Computed values

Within GW (G0W0@r2SCAN), Zn3Mo2O9 (space group P21/m) is found to have a calculated band gap E$_g$ of 5.45 eV.
rhombohedral PbNb$_2$O$_6$ (space group R3m) was studied in r2SCAN, where its calculated band gap E$_g$ equals 3.12 eV.
Sr2TmMoO6 (space group C2/m) was studied in r2SCAN+U (remark: 4f levels left out), where its calculated band gap E$_g$ equals 1.11 eV.
As measured, Pd2As (Fe2P type (C22), P-62m) has a band gap of 0 eV (a metal, no gap). orthorhombic Pd$_2$As (space group Amm2) was studied in r2SCAN, where its calculated band gap E$_g$ equals 0.00 eV.
rhombohedral Sc$_2$Au$_4$ZnSn (space group R$\bar{3}$m) was studied in HSE06, where its calculated band gap E$_g$ equals 0.00 eV.
Within HSE06, rhombohedral RhZr$_3$S$_6$ (space group R$\bar{3}$) is found to have a calculated band gap E$_g$ of 0.00 eV.
rhombohedral Ti$_3$Rh$_3$Ga$_2$ (space group R3m) was studied in r2SCAN, where its calculated band gap E$_g$ equals 0.00 eV.
Within HSE06, monoclinic KCuCrSe$_3$ (space group P2$_1$/m) is found to have a calculated band gap E$_g$ of 0.00 eV.
rhombohedral KTl$_2$InBr$_6$ (space group R$\bar{3}$) was studied in HSE06, where its calculated band gap E$_g$ equals 3.69 eV.
Within HSE06, cubic NaPF$_6$ (space group Fm$\bar{3}$m) is found to have a calculated band gap E$_g$ of 9.80 eV.
monoclinic HoTm$_5$N$_6$ (space group C2/m) was studied in HSE06 (remark: 4f levels left out), where its calculated band gap E$_g$ equals 0.98 eV.
orthorhombic BaAuSb$_2$ (space group Cmcm) was studied in r2SCAN+rVV10, where its calculated band gap E$_g$ equals 0.00 eV.
Within r2SCAN+U, monoclinic Ca$_2$TaMoO$_6$ (space group P2$_1$/m) is found to have a calculated band gap E$_g$ of 2.34 eV.
orthorhombic Sr$_3$Ni$_4$P$_4$ (space group Immm) was studied in r2SCAN, where its calculated band gap E$_g$ equals 0.00 eV.
Within r2SCAN+rVV10, Ba2BiTe4 (space group C2/m) is found to have a calculated band gap E$_g$ of 0.00 eV.
C24H30N6O6S4 (space group P-1) was studied in r2SCAN+rVV10, where its calculated band gap E$_g$ equals 2.90 eV.
tetragonal AgPbSeF (space group P4/nmm) was studied in HSE06, where its calculated band gap E$_g$ equals 1.97 eV.
Within HSE06, monoclinic BaCa$_2$F$_6$ (space group C2/m) is found to have a calculated band gap E$_g$ of 8.33 eV.
orthorhombic CoPdRhS$_4$ (space group Imma) was studied in HSE06, where its calculated band gap E$_g$ equals 0.00 eV.
Within HSE06, monoclinic LiTeF$_5$ (space group Cc) is found to have a calculated band gap E$_g$ of 7.06 eV.
Within r2SCAN+rVV10, CsH2F (space group Pmmn) is found to have a calculated band gap E$_g$ of 5.38 eV.
α-Ti$_2$Se was studied in HSE06, where its calculated band gap E$_g$ equals 0.00 eV.
Within r2SCAN, BaPt4In (space group F-43m) is found to have a calculated band gap E$_g$ of 0.00 eV.
AgB2AsO6 (space group C2/c) was studied in HSE06, where its calculated band gap E$_g$ equals 3.41 eV.
In experiments on MnO2 (P42/mnm), the band gap is 0.26 eV (β). β-MnO$_2$ (space group P4$_2$/mnm) was studied in HSE06, where its calculated band gap E$_g$ equals 1.76 eV.
orthorhombic Ba$_3$Rh$_2$Sn$_3$ (space group Cmcm) was studied in HSE06, where its calculated band gap E$_g$ equals 0.00 eV.
monoclinic AgFe(SO$_4$)$_2$ (space group C2/m) was studied in HSE06, where its calculated band gap E$_g$ equals 2.59 eV.
Within HSE06, triclinic Fe$_{10}$O$_{11}$ (space group P$\bar{1}$) is found to have a calculated band gap E$_g$ of 1.69 eV.
orthorhombic Ca$_2$MgSbAs (space group Cmc2$_1$) was studied in HSE06, where its calculated band gap E$_g$ equals 1.64 eV.
Within HSE06, tetragonal ordered Hg$_{0.5}$Cd$_{0.5}$I$_2$ (space group P$\bar{4}$m2) is found to have a calculated band gap E$_g$ of 2.48 eV.
hexagonal ordered W$_{0.25}$Mo$_{0.75}$Se$_2$ (space group P$\bar{6}$m2) was studied in HSE06, where its calculated band gap E$_g$ equals 1.38 eV.
CaNiSn (space group P4/nmm) was studied in HSE06, where its calculated band gap E$_g$ equals 0.00 eV.